Crystal & Symmetry & Case & Functional & Result \\
\hline
rhombohedral ordered In0.5Ga0.5Sb & R3m & neutral gallium-on-indium antisite (Ga(In)) (site 2 of 2), 32-atom supercell & HISS & electronic DOS in a window of about ±0.4 eV centered on the Fermi energy 0.018 states/eV per atom \\
rhombohedral GeP & R-3m & atomically thin sheet, N = 2 layers & MS1 & E_vac − E_CBM 4.47 eV \\